RPBE//r2SCAN+rVV10 gives the reaction 1/2 F2(g) → F(surface) on aluminum (110) surface, bare before adsorption, with 1.1 × 10¹⁴ F atoms/cm² adsorbed (0.90 nm² cell) (remark: r2SCAN+rVV10 missed its lab check) an avg. reaction energy, zero to current coverage of -4.16 eV. rev-vdW-DF2//r2SCAN+rVV10 gives the reaction 1/2 Cl2(g) → Cl(surface) on (2×1) O/Mo(110) surface (1/2 ML O in 3-fold hollows) with an additional 14.3 adsorbed Cl per nm² (1.12 nm² cell) (remark: r2SCAN+rVV10 missed its lab check; a rebuilt layer, which a real surface needn't reach) an avg. reaction energy, zero to current coverage of -1.43 eV and an interval-averaged reaction energy (coverage from 10.7/nm² to the current coverage) of -1.07 eV. r2SCAN+rVV10 gives the reaction I(g) → I(surface) on copper (100) surface, bare before adsorption, with 3.9 × 10¹⁴ I atoms/cm² adsorbed (1.01 nm² cell) (remark: this method missed its lab check) an avg. reaction energy, zero to current coverage of -3.36 eV. RPBE//r2SCAN+rVV10 predicts that the reaction HF(g) → HF(surface, split or whole) on α-MoO3(010) (initially bare) at a coverage of 10.8 HF/nm² (1.29 nm² cell) (remark: not checked against measurements; a rebuilt layer, which a real surface needn't reach; the slab may be too thin) has an avg. reaction energy, zero to current coverage of -0.23 eV and an interval-averaged reaction energy (coverage from 7.0/nm² to the current coverage) of -0.14 eV. rev-vdW-DF2//r2SCAN+rVV10 gives the reaction H(g) → H(surface) on initially bare Pd(111), after adsorbing 7.6 H per nm² (0.79 nm² cell) (remark: r2SCAN+rVV10 missed its lab check; its electronic state is in doubt; r2SCAN+rVV10's magnetism here may be an artefact) an avg. reaction energy, zero to current coverage of -2.95 eV. RPBE//r2SCAN+rVV10 gives the reaction O(surface) + 2 HBr(g) → 2 Br(surface) + H2O(g) on initially bare amorphous HfO2 surface after substitution of 2 Br for each of 0.8 O atoms per nm² (1.20 nm² cell) (remark: not checked against measurements; one patch of a glass that a learned potential made) an avg. reaction energy, zero to current coverage of -1.75 eV. RPBE//r2SCAN+rVV10 gives the reaction N(surface) + 3 HF(g) → 3 F(surface) + NH3(g) on rearranged form of amorphous Si3N4 with F and NH, after replacing 1.7 N per nm² by 3 F each (1.16 nm² cell) (remark: not checked against measurements; a rebuilt layer, which a real surface needn't reach; its edge-sharing tetrahedra may be unusually reactive; one patch of a glass that a learned potential made) an avg. reaction energy, zero to current coverage of -3.73 eV and an interval-averaged reaction energy (coverage from 0.9/nm² to the current coverage) of -3.57 eV. HSE06//r2SCAN+rVV10 gives the reaction OH(surface) + 1/2 Br2(g) → Br(surface) + 1/2 O2(g) + 1/2 H2(g) on restructured amorphous Al2O3 bearing OH groups, of which 3.6 per nm² have been replaced with bromine (1.11 nm² cell) (remark: not checked against measurements; a rebuilt layer, which a real surface needn't reach; one patch of a glass that a learned potential made) an avg. reaction energy, zero to current coverage of 1.86 eV. RPBE//r2SCAN+rVV10 predicts that the reaction NH2(surface) + 1/2 F2(g) → F(surface) + 1/2 N2(g) + H2(g) on AlN(10-10), with one NH2 on each top Al and one H on each top N, after replacing 4.3 NH2 per nm² by F (0.93 nm² cell) (remark: not checked against measurements) has an avg. reaction energy, zero to current coverage of -3.35 eV. HSE06//r2SCAN+rVV10 predicts that the reaction Br(g) → Br(surface) on initially bare Si(100), with buckled dimers (p(2×2)), after adsorbing 13.5 Br per nm² (1.18 nm² cell) (remark: r2SCAN+rVV10 missed its lab check on metals; a rebuilt layer, which a real surface needn't reach) has an avg. reaction energy, zero to current coverage of -2.64 eV. r2SCAN+rVV10 predicts that the reaction O(surface) + 1/2 S2(g) → S(surface) + 1/2 O2(g) on initially bare bixbyite In2O3(111), after replacing 0.6 O per nm² by S (1.78 nm² cell) (remark: not checked against measurements) has an avg. reaction energy, zero to current coverage of 0.31 eV. HSE06//r2SCAN+rVV10 predicts that the reaction O(surface) + Br2(g) → 2 Br(surface) + 1/2 O2(g) on initially clean rutile TiO2(110) with 2.6 O atoms per nm² each replaced by 2 Br atoms (1.15 nm² cell) (remark: not checked against measurements; a rebuilt layer, which a real surface needn't reach; sensitive to the slab's thickness) has an avg. reaction energy, zero to current coverage of 0.91 eV. r2SCAN+rVV10 predicts that the reaction OH(surface) + 1/2 Br2(g) → Br(surface) + 1/2 O2(g) + 1/2 H2(g) on rearranged hexagonal La2O3(0001) surface, hydroxylated with OH groups, with 7.5 Br/nm² substituted one-for-one for OH (1.20 nm² cell) (remark: not checked against measurements; a rebuilt layer, which a real surface needn't reach) has an avg. reaction energy, zero to current coverage of 1.14 eV. HSE06//r2SCAN+rVV10 gives the reaction S(surface) + O2(g) → 2 O(surface) + 1/2 S2(g) on structure obtained from a monolayer of MoS2 by exchanging 2.9 S/nm² for 2 O apiece (1.40 nm² cell) (remark: not checked against measurements; a rebuilt layer, which a real surface needn't reach; this coverage is unstable against its neighbours, or a lower structure was missed) an avg. reaction energy, zero to current coverage of -0.61 eV. rev-vdW-DF2//r2SCAN+rVV10 predicts that the reaction HF(g) → HF(surface, split or whole) on initially bare amorphous InGaZnO4, after adsorbing 12.0 HF per nm² (1.16 nm² cell) (remark: not checked against measurements; a rebuilt layer, which a real surface needn't reach; one patch of a glass that a learned potential made) has an avg. reaction energy, zero to current coverage of -1.24 eV and an interval-averaged reaction energy (coverage from 7.7/nm² to the current coverage) of -0.92 eV. r2SCAN+rVV10 gives the reaction 1/2 F2(g) → F(surface) on F-adsorbed diamond(100) (θ = 23.7 F/nm², clean starting surface: 2×1, symmetric dimers) (1.01 nm² cell) (remark: this method missed its lab check on metals; a rebuilt layer, which a real surface needn't reach; r2SCAN+rVV10's magnetism here may be an artefact) an avg. reaction energy, zero to current coverage of -3.12 eV and an interval-averaged reaction energy (coverage from 19.8/nm² to the current coverage) of -2.84 eV. r2SCAN+rVV10 gives the reaction F(g) → F(surface) on TiN(111), with a full layer of O in the places of the next N, after adsorbing 19.4 F per nm² (0.93 nm² cell) (remark: not checked against measurements; a rebuilt layer, which a real surface needn't reach) an avg. reaction energy, zero to current coverage of -4.47 eV. r2SCAN+rVV10 gives the reaction HF(g) → F(surface) + 1/2 H2(g) on initially unpassivated RuAl(110) with fluorine adsorbed to an areal density of 16.0 atoms/nm² (1.00 nm² cell) (remark: this method missed its lab check; a rebuilt layer, which a real surface needn't reach; r2SCAN+rVV10's magnetism here may be an artefact) an avg. reaction energy, zero to current coverage of -1.46 eV. r2SCAN+rVV10 predicts that the reaction H2O(g) → O(surface) + H2(g) on Si0.5Ge0.5(100)-(2×1), with one H on each dimer atom, after adsorbing 1.6 O per nm² (1.23 nm² cell) (remark: this method missed its lab check on metals; a rebuilt layer, which a real surface needn't reach; one random arrangement of the alloy) has an avg. reaction energy, zero to current coverage of -1.20 eV. RPBE//r2SCAN+rVV10 gives the reaction 1/2 S2(g) → S(surface) on nickel (100) surface, bare before adsorption, with 1.0 × 10¹⁴ S atoms/cm² adsorbed (0.96 nm² cell) (remark: r2SCAN+rVV10 missed its lab check) an avg. reaction energy, zero to current coverage of -3.05 eV. RPBE//r2SCAN+rVV10 gives the reaction OH(surface) + HCl(g) → Cl(surface) + H2O(g) on hydroxylated wurtzite ZnO(0001) (5.6 bridging OH/nm²) with 0.9 OH/nm² exchanged for Cl (1.08 nm² cell) (remark: not checked against measurements; a rebuilt layer, which a real surface needn't reach; the polar slab has an unscreened field) an avg. reaction energy, zero to current coverage of -1.13 eV. RPBE//r2SCAN+rVV10 predicts that the reaction 1/2 Cl2(g) → Cl(surface) on tungsten (110) surface, bare before adsorption, with 1.2 × 10¹⁴ Cl atoms/cm² adsorbed (0.85 nm² cell) (remark: r2SCAN+rVV10 missed its lab check) has an avg. reaction energy, zero to current coverage of -2.35 eV. r2SCAN+rVV10 predicts that the reaction H(g) → H(surface) on initially bare CoSi2(111), ending in a Si-Co-Si trilayer, after adsorbing 24.6 H per nm² (1.10 nm² cell) (remark: not checked against measurements; a rebuilt layer, which a real surface needn't reach) has an avg. reaction energy, zero to current coverage of -2.46 eV. r2SCAN+rVV10 predicts that the reaction 1/2 H2(g) → H(surface) on initially bare InP(110), after adsorbing 8.2 H per nm² (1.47 nm² cell) (remark: this method missed its lab check on metals) has an avg. reaction energy, zero to current coverage of -0.24 eV and an interval-averaged reaction energy (coverage from 5.4/nm² to the current coverage) of -0.29 eV.